Calculated properties

We ran PBE0-D3(BJ) on r2SCAN+rVV10 geometries on the reaction Si-C + NH3 → Si-NH2 + H-C of one molecule with one Si-C bond in hydrogenated amorphous SiC with 42 atomic percent hydrogen (simulated as Si₄₀C₄₄H₆₀) (at one 1.91 Å bond picked for a low transition state and for a low product, with the attacked Si bonded to 1 H and 3 C, and the leaving C to 1 H and 3 Si at angles of 101°, 103° and 131° to the bond) (remark: the glass is a bond-switching model) and found that its computed zone-centre energy gap of the cell prior to the molecule's arrival is 4.47 eV, its computed reactant-state energy gap of the cell at the Gamma point (molecule alongside) is 4.47 eV, its computed HOMO–LUMO gap of the transition-state cell at Γ is 4.16 eV and its computed cell bandgap at the Γ point after the reaction is 4.47 eV. We ran PBE0-D3(BJ) on r2SCAN+rVV10 geometries on the reaction Si-O + NH3 → Si-NH2 + H-O of one molecule with one Si-O bond in amorphous SiOC (9 at.% C, no H, modeled as Si₄₂C₁₀O₆₄) (for one representative 1.61 Å Si–O bond, attacked Si coordinated by 4 O, leaving O by 2 Si, Si–O–Si angle 129°) (remark: the glass is a bond-switching model; the attacked bond doesn't fully break) and found that its computed HOMO–LUMO gap of the transition-state cell at Γ is 6.85 eV and its computed cell bandgap at the Γ point after the reaction is 6.13 eV. When the reaction Si-O + H2O → Si-OH + H-O of one molecule with one Si-O bond in amorphous Na2Si2O5 (at one 1.56 Å bond picked as typical, with the attacked Si bonded to 4 O, and the leaving O to 1 Si and 3 Na at angles of 112°, 113° and 144° to the bond) is calculated with PBE0-D3(BJ) on r2SCAN+rVV10 geometries (remark: a learned potential made the glass), the computed zone-centre energy gap of the cell prior to the molecule's arrival is 6.20 eV and the computed reactant-state energy gap of the cell at the Gamma point (molecule alongside) is 6.18 eV. When the reaction Si-C + HF → Si-F + H-C of one molecule with one Si-C bond in amorphous SiBCN with 8% H (modelled as Si28B24N54C8H10) (at one 1.9 Å bond picked as typical, with the attacked Si bonded to 3 N and 1 C, and the leaving C to 2 B and 2 Si at angles of 99°, 107° and 119° to the bond) is calculated with PBE0-D3(BJ) on r2SCAN+rVV10 geometries (remark: the glass is a bond-switching model; this glass's gap and easiest reactions may be those of defects; the molecule splits at another bond first), the computed cell bandgap at the Γ point after the reaction is 4.18 eV. We ran PBE0-D3(BJ) on r2SCAN+rVV10 geometries on the reaction Si-F + HF → Si-F + HF of one molecule with one Si-F bond in fluorosilicate glass (SiOF) with 7% F (modelled as Si36F8O68) (at one 1.58 Å bond picked as typical, with the attacked Si bonded to F at 1.58, O at 1.60, O at 1.60 and O at 1.61 Å, and the leaving F to 1 Si) (remark: the glass is a bond-switching model) and found that its computed zone-centre energy gap of the cell prior to the molecule's arrival is 8.46 eV, its computed reactant-state energy gap of the cell at the Gamma point (molecule alongside) is 8.45 eV, its computed HOMO–LUMO gap of the transition-state cell at Γ is 8.41 eV and its computed cell bandgap at the Γ point after the reaction is 8.46 eV. We ran PBE0-D3(BJ) on r2SCAN+rVV10 geometries on the reaction Si-O + H2O → Si-OH + H-O of one molecule with one Si-O bond in vitreous CaMgSi₂O₆ (one site chosen for a low-lying TS, d(Si–O) = 1.7 Å, ∠Si–O–Si = 126°, 5 O on the attacked Si, 2 Si on the leaving O) (remark: a learned potential made the glass) and found that its computed zone-centre energy gap of the cell prior to the molecule's arrival is 6.59 eV, its computed reactant-state energy gap of the cell at the Gamma point (molecule alongside) is 6.66 eV, its computed HOMO–LUMO gap of the transition-state cell at Γ is 6.58 eV and its computed cell bandgap at the Γ point after the reaction is 6.72 eV. When the reaction Si-O + H2O → Si-OH + H-O of one molecule with one Si-O bond in amorphous SiO2 (at one 1.61 Å bond picked for a low transition state, with the attacked Si bonded to 4 O, and the leaving O to 2 Si at an angle of 132° to the bond) is calculated with PBE0-D3(BJ) on r2SCAN+rVV10 geometries (remark: a learned potential made the glass; a higher saddle may lie on the way), the computed HOMO–LUMO gap of the transition-state cell at Γ is 8.07 eV. When the reaction Sr-O + H2O → Sr-OH + H-O of one molecule with one Sr-O bond in amorphous SrTiO3 (at one 2.63 Å bond picked for a low transition state, with the attacked Sr bonded to 7 O, and the leaving O to 1 Ti and 3 Sr at angles of 90°, 118° and 145° to the bond) is calculated with PBE0-D3(BJ) on r2SCAN+rVV10 geometries (remark: a learned potential made the glass), the computed zone-centre energy gap of the cell prior to the molecule's arrival is 5.50 eV and the computed reactant-state energy gap of the cell at the Gamma point (molecule alongside) is 5.47 eV. When the reaction Si-O + HF → Si-F + H-O of one molecule with one Si-O bond in methyl-terminated OSG (SiCOH) with Me/Si = 1.0 (Si₂₂C₂₂O₃₃H₆₆ cell) (representative scissile bond of 1.63 Å, attacked Si center bearing 3 O and 1 C, departing O 2-fold coordinated by Si with a bond angle of 148°) is calculated with PBE0-D3(BJ) on r2SCAN+rVV10 geometries (remark: the glass is a bond-switching model; a higher saddle may lie on the way), the computed HOMO–LUMO gap of the transition-state cell at Γ is 7.69 eV. When the reaction Hf-O + H2O → Hf-OH + H-O of one molecule with one Hf-O bond in vitreous HfSiO₄ (local geometry of one 2.01 Å bond selected for an energetically low transition state: target Hf linked to 6 O, outgoing O to 1 Si and 1 Hf at 103° relative to the reacting bond) is calculated with PBE0-D3(BJ) on r2SCAN+rVV10 geometries (remark: a learned potential made the glass), the computed zone-centre energy gap of the cell prior to the molecule's arrival is 6.71 eV and the computed reactant-state energy gap of the cell at the Gamma point (molecule alongside) is 6.63 eV. We ran r2SCAN+rVV10 on the reaction Si-N + H2O → Si-OH + H-N of one molecule with one Si-N bond in Si-rich hydrogenated amorphous silicon nitride (a-SiN:H, 13 at.% H, Si₅₂N₅₆H₁₆ supercell) (at one 1.75 Å bond picked for a low transition state, with the attacked Si bonded to 3 N and 1 Si, and the leaving N to 1 H and 2 Si at angles of 109° and 123° to the bond) (remark: the glass is a bond-switching model; the attacked bond doesn't fully break) and found that its computed HOMO–LUMO gap of the transition-state cell at Γ is 2.51 eV and its computed cell bandgap at the Γ point after the reaction is 2.49 eV. When the reaction Si-H + NH3 → Si-NH2 + H2 of one molecule with one Si-H bond in hydrogenated amorphous silicon carbonitride (SiCN:H) with 21% H (modelled as Si46N32C26H28) (at one 1.49 Å bond picked for a low transition state, with the attacked Si bonded to 1 H and 3 C, and the leaving H to 1 Si) is calculated with r2SCAN+rVV10 (remark: the glass is a bond-switching model; this glass's gap and easiest reactions may be those of defects; the highest of 2 saddles), the computed HOMO–LUMO gap of the transition-state cell at Γ is 2.83 eV. When the reaction Si-Si + HF → Si-F + H-Si of one molecule with one Si-Si bond in amorphous SiOₓ with x = 1.5 (modelled as Si44O66) (at one 2.32 Å bond picked as typical, with the attacked Si bonded to 3 O and 1 Si, and the leaving Si to 2 O and 2 Si at angles of 97°, 109° and 130° to the bond) is calculated with PBE0-D3(BJ) on r2SCAN+rVV10 geometries (remark: the glass is a bond-switching model), the computed zone-centre energy gap of the cell prior to the molecule's arrival is 5.01 eV, the computed reactant-state energy gap of the cell at the Gamma point (molecule alongside) is 4.95 eV and the computed cell bandgap at the Γ point after the reaction is 5.10 eV. We ran PBE0-D3(BJ) on r2SCAN+rVV10 geometries on the reaction Ti-O + H2 → Ti-H + H-O of one molecule with one Ti-O bond in vitreous TiO₂ (one site chosen for a low-lying TS, d(Ti–O) = 1.83 Å, ∠Ti–O–Ti = 146°, 6 O on the attacked Ti, 2 Ti on the leaving O) (remark: a learned potential made the glass; reducing the cations instead may be far more favourable; the attacked bond doesn't fully break; a higher saddle may lie on the way) and found that its computed HOMO–LUMO gap of the transition-state cell at Γ is 4.38 eV. When the reaction Hf-N + H2O → Hf-OH + H-N of one molecule with one Hf-N bond in vitreous Hf₂Si₂O₅N₂ (at one 2.17 Å bond picked as typical, with the attacked Hf bonded to 3 N and 5 O, and the leaving N to 1 Si and 3 Hf at angles of 90°, 109° and 125° to the bond) is calculated with r2SCAN+rVV10 (remark: a learned potential made the glass; the attacked bond doesn't fully break; a higher saddle may lie on the way), the computed HOMO–LUMO gap of the transition-state cell at Γ is 3.29 eV. We ran PBE0-D3(BJ) on r2SCAN+rVV10 geometries on the reaction Al-O + HF → Al-F + H-O of one molecule with one Al-O bond in vitreous HfAl₂O₅ (bond selected as typical, Al–O distance 1.84 Å, first shell of 6 O for the attacked Al and 3 Al for the leaving O, Al–O–Al angles involving the bond 98°, 105°) (remark: a learned potential made the glass; the molecule splits at another bond first; the attacked bond doesn't fully break) and found that its computed cell bandgap at the Γ point after the reaction is 6.64 eV.